Computed values

DFT (LDA) predicts that a neutral C-on-N antisite in Hf2CN (P-3m1) (36-atom cell) has a D(E) averaged from about 0.4 eV below to about 0.4 eV above EF of 0.300 states/eV per atom.
MACE-MPA-0 (machine-learned potential) gives MnGaSn (P4/nmm) a bulk modulus B0 of 57 GPa.
DFT (r2SCAN) gives Sb(S) in HgS (P3221) (1-in-12 replacement) a calculated largest eigenvalue gap in the neighborhood of the Fermi level of 0.681 eV and a calculated HOMO-LUMO energy gap ΔEHL of 0.671 eV. When undoped HgS (P3121) is measured, the band gap is 2.0 eV (red form).
MACE-MPA-0 (machine-learned potential) predicts that a freestanding sheet of Pb3Bi2Sb4Te12 (remark: doubtful: the cell and its end members may not have kept one structure) has an E_mix (reference: PbBi2Te4 and PbSb2Te4 sheets of the same type) of -1.237 meV/atom.
DFT (LDA) gives ordered K0.5Na0.5I (R-3m) a calculated largest eigenvalue gap in the neighborhood of the Fermi level of 3.509 eV and a calculated HOMO-LUMO energy gap ΔEHL of 3.509 eV.
optB88-vdW gives the ordered CdSe0.5Te0.5(11-20) surface (P3m1) (4.5 Å slab) an ionization potential of 5.9 eV.
PET-OMat-S (machine-learned potential) gives Ge3Si2 (Cm) an average volume per atom of 22 Å^3/atom.
DFT (LDA) predicts that the B1 ScP(110) surface (3.7 Å slab) has an EA of 4.3 eV.
DFT (PBE) predicts that the CrF2(001) surface (P21/c) (11.8 Å slab) has a largest on-site spin moment of 3.866 Bohr magnetons.
MS2 predicts that the (001) surface of Ga2PAs (C2/m) (13.4 Å film) has an electron work function of 4.4 eV.
DFT (PBEsol) gives MgCdZn2S4 (P3m1) an average volume per atom of 21 Å^3/atom.
DFT (PBEsol) predicts that the wurtzite MgTe(10-10) surface (11.9 Å slab) has a surface energy of 0.3 J m-2.